Calculated properties

| Compound | Symmetry | System | Method | Computed electronic band gap [eV] | observed |
|---|---|---|---|---|---|
| V4ZnC2As | P-6m2 | -0.75% uniaxial strain along [11-20] | HSE12s | 0.00 | - |
| CoMoNb | Cm, #8 | I4mm atomic arrangement | HSE06 | 0.00 | - |
| B2CPt2Y | I4/mmm, #139 | ε = +2% along [001], all other strain components zero | r²SCAN | 0.00 | unstrained B2CPt2Y (LuNi2B2C type, I4/mmm): band gap = 0 eV (a metal, no gap) |
| F2MoOTl | P4/mmm, #123 | P4/mmm atomic arrangement | HSEsol | 0.00 | - |
| CSi | P3m1, #156 | ε = +2% along [1-100], all other strain components zero | GGA-PBEsol | 1.52 | unstrained CSi (4H, P63mc): band gap = 3.3 eV (approximate) |
| C3H12InN | R3m | - | HSE06+D3(BJ) | 5.72 | - |
| IrNbO6Pb2 | P4/mmm, #123 | P4/mmm-ordered, unlike-pair fraction 67% | GGA-PBEsol | 0.00 | - |
| Fe2Co4AlGa | P4/nmm | - | r²SCAN | 0.00 | - |
| Pd2Se3 | R-3m | at 3 GPa | HSEsol | 0.00 | - |
| ilmenite CdSnO3 | R-3 | +2.4% uniaxial strain along [1-100], other dimensions held | evGW@r2SCAN | 2.77 | unstrained CdSnO3 (ilmenite, R-3): band gap = 3.07 eV |
| Y3ScGeBiTe2 | Pm | - | HSE03 | 0.00 | - |
| Sn3Ge2 | Cm | - | revTPSS | 0.00 | - |